r2SCAN-D4/SMD//B3LYP-D4 with 12 explicit outer waters run on the aqueous equilibrium [Pt(C3H4N2)(H2O)3]²⁺ ⇌ [Pt(C3H4N2)(OH)(H2O)2]⁺ + H⁺, ligand, in any protonation state: imidazole (remark: the same calculation in ωB97M-V/SMD missed its lab check; the method's mean absolute error on like measurements is 2.6 log units) finished: dissociation constant (pKa, 25 °C) = -1.0
ωB97M-V/SMD//B3LYP-D4 with 12 explicit outer waters run on reaction [Hg(NH2OH)(H2O)5]²⁺ ⇌ [Hg(NH2OH)(OH)(H2O)]⁺ + 3 H2O + H⁺ in aqueous solution, ligand, in any protonation state: hydroxylamine (remark: this method missed its lab check; the method's mean absolute error on like measurements is 1.6 log units) finished: dissociation constant (pKa, 25 °C) = 6.1, standard free energy of reaction (ΔG°_r, 25 °C) = 35.0 kJ/mol
PBE0-D3(BJ)/SMD//B3LYP-D4 with no outer waters and a literature proton hydration energy run on the aqueous equilibrium [Y(C6H5O2)(H2O)6]²⁺ + H2O ⇌ [Y(C6H4O2)(H2O)7]⁺ + H⁺, ligand, in any protonation state: catecholate (remark: the same calculation in ωB97M-V/SMD missed its lab check; the method's mean absolute error on like measurements is 4.1 log units) finished: dissociation constant (pKa, 25 °C) = 9.7
r2SCAN-D4/SMD//B3LYP-D4 with no outer waters and a literature proton hydration energy run on reaction [Ta(C4H3O6)(OH)3]⁻ + H2O ⇌ [Ta(C4H3O6)(OH)4]²⁻ + H⁺ in aqueous solution, ligand, in any protonation state: L-tartrate (remark: the same calculation in ωB97M-V/SMD missed its lab check; the method's mean absolute error on like measurements is 4.0 log units) finished: dissociation constant (pKa, 25 °C) = 9.2
ωB97M-V/SMD//B3LYP-D4 with 12 explicit outer waters run on reaction [B(C3H3O4)(OH)2(H2O)](aq) ⇌ [B(C3H2O4)(OH)2]⁻(aq) + H2O + H⁺(aq), ligand, in any protonation state: malonate (remark: this method missed its lab check; the method's mean absolute error on like measurements is 1.6 log units) finished: dissociation constant (pKa, 25 °C) = -3.3, standard free energy of reaction (ΔG°_r, 25 °C) = -18.8 kJ/mol
r2SCAN-D4/SMD//B3LYP-D4 with 12 explicit outer waters run on the aqueous equilibrium [As(C3H3O4)(OH)2] ⇌ [As(C3H2O4)(OH)2]⁻ + H⁺, ligand, in any protonation state: malonate (remark: the same calculation in ωB97M-V/SMD missed its lab check; the method's mean absolute error on like measurements is 2.6 log units) finished: dissociation constant (pKa, 25 °C) = 0.4
r2SCAN-D4/SMD//B3LYP-D4 with 12 explicit outer waters run on dissociation of [Fe(C2HO4)(H2O)4]⁺ into [Fe(C2O4)(H2O)4] and H⁺ in aqueous solution, ligand, in any protonation state: oxalate (remark: the same calculation in ωB97M-V/SMD missed its lab check; the method's mean absolute error on like measurements is 2.6 log units) finished: dissociation constant (pKa, 25 °C) = -0.5
ωB97M-V/C-PCM//B3LYP-D4 with no outer waters and a literature proton hydration energy run on deprotonation of [Cr(C2HO4)(H2O)4]²⁺ in water to give [Cr(C2O4)(H2O)4]⁺ and H⁺, ligand, in any protonation state: oxalate (remark: the same calculation in ωB97M-V/SMD missed its lab check) finished: dissociation constant (pKa, 25 °C) = -13.7
ωB97M-V/SMD//B3LYP-D4 with 12 explicit outer waters run on aqueous dissociation ([La(C4H5O6)(H2O)8]^2+ = [La(C4H4O6)(H2O)7]^+ + H2O + H^+), ligand, in any protonation state: L-tartrate (remark: this method missed its lab check; the method's mean absolute error on like measurements is 1.6 log units) finished: dissociation constant (pKa, 25 °C) = 2.0, standard free energy of reaction (ΔG°_r, 25 °C) = 11.4 kJ/mol
r2SCAN-D4/SMD//B3LYP-D4 with no outer waters and a literature proton hydration energy run on loss of H⁺ from the neutral complex [MoO2(C3H3O4)2(H2O)] to give [MoO2(C3H2O4)(C3H3O4)(H2O)]⁻ in water, ligand, in any protonation state: malonate (remark: the same calculation in ωB97M-V/SMD missed its lab check; the method's mean absolute error on like measurements is 4.0 log units) finished: dissociation constant (pKa, 25 °C) = -4.3
PBE0-D3(BJ)/SMD//B3LYP-D4 with no outer waters and a literature proton hydration energy run on reaction [Hg(C3H4N2)(H2O)5]²⁺ ⇌ [Hg(C3H4N2)(OH)(H2O)]⁺ + 3 H2O + H⁺ in aqueous solution, ligand, in any protonation state: pyrazole (remark: the same calculation in ωB97M-V/SMD missed its lab check; the method's mean absolute error on like measurements is 4.1 log units) finished: dissociation constant (pKa, 25 °C) = -4.6
PBE0-D3(BJ)/SMD//B3LYP-D4 with no outer waters and a literature proton hydration energy run on reaction [Ce(C2O4)(H2O)7]⁺ ⇌ [Ce(C2O4)(OH)(H2O)4] + 2 H2O + H⁺ in aqueous solution, ligand, in any protonation state: oxalate (remark: the same calculation in ωB97M-V/SMD missed its lab check; the method's mean absolute error on like measurements is 4.1 log units; a structure keeps a stray imaginary mode) finished: dissociation constant (pKa, 25 °C) = 8.9
PBE0-D3(BJ)/SMD//B3LYP-D4 with 12 explicit outer waters run on the aqueous equilibrium [Ce(C2H6O7P2)(H2O)7]²⁺ ⇌ [Ce(C2H6O7P2)(OH)(H2O)5]⁺ + H2O + H⁺, ligand, in any protonation state: 1-hydroxyethane-1,1-diphosphonate (remark: the same calculation in ωB97M-V/SMD missed its lab check; the method's mean absolute error on like measurements is 2.2 log units) finished: dissociation constant (pKa, 25 °C) = -0.2
r2SCAN-D4/SMD//B3LYP-D4 with 12 explicit outer waters run on dissociation of [Mn(C2H4NO2)(H2O)4]⁺ into [Mn(C2H4NO2)(OH)(H2O)3] and H⁺ in aqueous solution, ligand, in any protonation state: glycinate (remark: the same calculation in ωB97M-V/SMD missed its lab check; the method's mean absolute error on like measurements is 2.6 log units) finished: dissociation constant (pKa, 25 °C) = 7.1
PBE0-D3(BJ)/SMD//B3LYP-D4 with no outer waters and a literature proton hydration energy run on reaction [Hg(C2O4)(H2O)3](aq) ⇌ [Hg(C2O4)(OH)(H2O)]⁻(aq) + H2O + H⁺(aq), ligand, in any protonation state: oxalate (remark: the same calculation in ωB97M-V/SMD missed its lab check; the method's mean absolute error on like measurements is 4.1 log units) finished: dissociation constant (pKa, 25 °C) = 0.8
ωB97M-V/SMD//B3LYP-D4 with 12 explicit outer waters run on H⁺ dissociation from aqueous [Sn(C6H5O7)(H2O)]⁻ to form [Sn(C6H4O7)(H2O)]²⁻, ligand, in any protonation state: citrate (remark: this method missed its lab check; the method's mean absolute error on like measurements is 1.6 log units) finished: dissociation constant (pKa, 25 °C) = 2.2, standard free energy of reaction (ΔG°_r, 25 °C) = 12.3 kJ/mol
r2SCAN-D4/SMD//B3LYP-D4 with no outer waters and a literature proton hydration energy run on dissociation of [La(C4H4O6)(H2O)7]⁺ into [La(C4H3O6)(H2O)6], H2O and H⁺ in water, ligand, in any protonation state: L-tartrate (remark: the same calculation in ωB97M-V/SMD missed its lab check; the method's mean absolute error on like measurements is 4.0 log units) finished: dissociation constant (pKa, 25 °C) = 11.2
r2SCAN-D4/SMD//B3LYP-D4 with 12 explicit outer waters run on dissociation of [CeF3(H2O)5]⁺ into [CeF3(OH)(H2O)3], H2O and H⁺ in water (remark: the same calculation in ωB97M-V/SMD missed its lab check; the method's mean absolute error on like measurements is 2.6 log units) finished: dissociation constant (pKa, 25 °C) = 1.7
PBE0-D3(BJ)/SMD//B3LYP-D4 with 12 explicit outer waters run on deprotonation of [Ce(C6H6O7)(H2O)5]²⁺ in water to give [Ce(C6H5O7)(H2O)5]⁺ and H⁺, ligand, in any protonation state: citrate (remark: the same calculation in ωB97M-V/SMD missed its lab check; the method's mean absolute error on like measurements is 2.2 log units) finished: dissociation constant (pKa, 25 °C) = -1.9